{"compound": "Li2O (lithium oxide)", "space_group": "Fm-3m, no. 225", "method": "DFT-PBE", "harmonic average of the effective mass of holes over crystal directions [m_e]": 1.372}